amorphous Zr0.7Al0.3O1.59N0.18 on GaN was studied in dielectric-dependent PBE0 (remark: a learned potential made the glass), where its calculated insulator gap equals 5.112 eV.

Al0.8Sn0.2O1.37N0.15 on GaN was studied in dielectric-dependent PBE0 (remark: a learned potential made the glass), where its calculated insulator gap equals 4.854 eV.

Within dielectric-dependent PBE0, Ga2Zn2O5 on 1L-MoS2 (remark: a learned potential made the glass; this method failed its lab check) is found to have a calculated insulator gap of 3.858 eV.

Within dielectric-dependent PBE0, Ga0.7Ta0.3O1.8 on InP (remark: a learned potential made the glass; this method failed its lab check) is found to have a calculated insulator gap of 5.654 eV.

Within dielectric-dependent PBE0, Y2Zr2O7 on Si3Ge (remark: a learned potential made the glass; this method failed its lab check) is found to have a calculated insulator gap of 5.727 eV.

AlLaO3 on Si was studied in dielectric-dependent PBE0 (remark: a learned potential made the glass; this method failed its lab check), where its calculated insulator gap equals 6.142 eV.

GaO0.91N0.39 on 4H-SiC was studied in dielectric-dependent PBE0 (remark: a learned potential made the glass), where its calculated insulator gap equals 3.331 eV.

Sm0.9Nb0.1O1.16N0.29 on GaN was studied in dielectric-dependent PBE0 (remark: a learned potential made the glass; 4f levels left out), where its calculated insulator gap equals 3.855 eV.

Within dielectric-dependent PBE0, amorphous Nb2O5 on SiGe3 (remark: a learned potential made the glass; this method failed its lab check) is found to have a calculated insulator gap of 5.268 eV.

Sc0.7Zr0.3O1.65 on Si was studied in dielectric-dependent PBE0 (remark: a learned potential made the glass; this method failed its lab check), where its calculated insulator gap equals 5.825 eV.

Nb0.8Ba0.2O2.2 on 1L-WS2 was studied in dielectric-dependent PBE0 (remark: a learned potential made the glass; this method failed its lab check), where its calculated insulator gap equals 5.442 eV.

Within dielectric-dependent PBE0, amorphous Si0.7Ca0.3O1.7 on GaAs (remark: a learned potential made the glass; this method failed its lab check) is found to have a calculated insulator gap of 8.223 eV.

MgO on GaN was studied in dielectric-dependent PBE0 (remark: a learned potential made the glass), where its calculated insulator gap equals 5.660 eV.

Within dielectric-dependent PBE0, InYO3 on GaN (remark: a learned potential made the glass) is found to have a calculated insulator gap of 4.014 eV.

Within dielectric-dependent PBE0, Al0.9Ga0.1O1.5 on InGaP2 (remark: a learned potential made the glass; this method failed its lab check) is found to have a calculated insulator gap of 6.798 eV.

amorphous P2Si2O9 on Ge was studied in dielectric-dependent PBE0 (remark: a learned potential made the glass; this method failed its lab check), where its calculated insulator gap equals 9.203 eV.

B0.9La0.1O1.5 on GaN was studied in dielectric-dependent PBE0 (remark: a learned potential made the glass), where its calculated insulator gap equals 8.712 eV.

Hf0.7Sn0.3O2 on Si was studied in dielectric-dependent PBE0 (remark: a learned potential made the glass; this method failed its lab check), where its calculated insulator gap equals 4.969 eV.

GaTaO4 on GaN was studied in dielectric-dependent PBE0 (remark: a learned potential made the glass), where its calculated insulator gap equals 6.101 eV.

Si0.9Ta0.1O1.76N0.2 on 4H-SiC was studied in dielectric-dependent PBE0 (remark: a learned potential made the glass), where its calculated insulator gap equals 8.015 eV.

Sn0.9Zr0.1O2 on 1L-MoSe2 was studied in dielectric-dependent PBE0 (remark: a learned potential made the glass; this method failed its lab check), where its calculated insulator gap equals 3.485 eV.

Within dielectric-dependent PBE0, Ta0.7Sm0.3O2.2 on 4H-SiC (remark: a learned potential made the glass; 4f levels left out) is found to have a calculated insulator gap of 5.716 eV.

Lu0.9Al0.1O1.5 on GaP was studied in dielectric-dependent PBE0 (remark: a learned potential made the glass; this method failed its lab check), where its calculated insulator gap equals 5.723 eV.

Al0.5Y0.5O1.29N0.14 on GaN was studied in dielectric-dependent PBE0 (remark: a learned potential made the glass), where its calculated insulator gap equals 5.481 eV.